According to transition-state theory on optB88-vdW//r²SCAN+rVV10, the reaction HfCl4 → HfCl3* + Cl* at a full inhibitor layer of butanal (bound by butanal → C4H7O* + ½ H2; 5.6 per nm²), less one molecule per cell, on clean TiN(100) surface (1.78 nm² supercell, gas pressure 10 Pa) (remark: not checked against measurements; from a constrained structure, not a true saddle; other bonds change too; with estimated vibrations) has a common logarithm of the forward reaction rate coefficient (per second, from the adsorbed state) at 250 °C of 11.6, a log10 of the rate constant of the reverse reaction in s⁻¹ at 250 °C of 0.5 and a log10 of the one-way (forward) rate per site in s⁻¹ at 250 °C, with no reverse reaction of 2.9.
At the r²SCAN+rVV10 level, the etch step (*Si)3SiH + CF2(g) → (*Si)2SiH-CF2-*Si (CF2 inserting into the Si-Si back bond) on Si(111) with one H on each top Si atom (simulation cell with a 1.15 nm² cross-section parallel to the surface) (remark: not checked against measurements) shows a reactant adsorption energy before reaction (negative means binding) of -0.12 eV and a product energy with respect to the separated reactants of -1.23 eV.